* MgAgAuGeS₄ in I4̄: PBEsol (remark: doubtful: the cell and its end members may not have kept one structure) energy of mixing ΔE_mix (reference states: MgAg₂GeS₄ and MgAu₂GeS₄, both in space group I4̄) -0.073 meV per atom
* PdGeS4 in P-1: r2SCAN+D3(BJ) cell volume per atom 19.1 Å³ per atom
* AlB₂N₃ in Imm2: PBEsol cell volume per atom 7.2 Å³ per atom
* Ta₂O₅ in Cmmm, 3 GPa: r2SCAN softest optical mode frequency at q = 0 (negative if unstable) -25.43 cm^-1
* SrThBr6 in R-3, on the lattice of SrThCl6: r2SCAN softest optical mode frequency at q = 0 (negative if unstable) 27.93 cm^-1
* KMg2Cd2As3 in R-3m: mBEEF electron band mass 0.06 m₀
* Sn₇S₂Se₂Te₃ in R3̄m: r2SCAN softest optical mode frequency at q = 0 (negative if unstable) -76.54 cm^-1
* Ba2SiSe5 in Cm: MS-B86bl formation energy from the elements -1.25 eV atom⁻¹
* K₂Li₂ThO₄ in C2/m, ε_biax = -2.25% in the (001) plane: PET-MAD-S 1.6 (machine-learned potential) energy difference ΔE with respect to the unstrained lattice 5.513 meV per atom, average in-plane stress (σxx + σyy)/2 (tensile > 0) -2.382 GPa
* ZnAl₄As₄S in R3m: r2SCAN+rVV10 cell volume per atom 22.1 Å³ per atom
* Pd₂P in Fm3̄m: LDA (VWN) density of states N(E) averaged over approximately EF ± 0.2 eV 0.699 states/eV per atom, average Fermi velocity 5.558 10⁵ m/s
* TaSi in I4₁/amd: optB86b-vdW density of states N(E) averaged over approximately EF ± 0.2 eV 0.696 states/eV per atom, average Fermi velocity 4.754 10⁵ m/s